DFT results

[DFT-r2SCAN] interstitial C at the coincidence interface of Si-terminated NiSi2(111) with N-terminated TiN(111), most stable site, one solute atom per 0.88 nm², matched at 7:12 surface cells, rotated by 10.9°, TiN strained by -2.8% and -2.8% (remark: an idealized interface, with no sites tried inside the TiN): closest C-N separation at the solute atom = 1.30 Å, q_Bader of the C solute = -0.11 e, carbon solute atomic volume from Voronoi analysis = 10.9 Å^3